First-principles data

Compound, Symmetry, System, Theory, Result
Ti8Si, C2/m, (111) surface, PBEsol, surface energy γ 2.06 J m-2
tetragonal AgCuZnSnTe4, I-4, -, r²SCAN, formation energy per atom -0.27 eV per atom
rhombohedral Ba3NiO4(0001) slab, R-3, -, the study of adsorption in HSE06 (starting from r2SCAN's structures), DFT-HSE06 adsorption energy of atomic hydrogen -1.09 eV
orthorhombic Nb2Be3Si, Fmmm, bromine in an interstitial position, r²SCAN, Br binding energy (one added atom) -5.63 eV; partial atomic volume of a single added Br atom 24.0 Å³; change in total magnetic moment of the cell on adding one Br atom 0.00 μ_B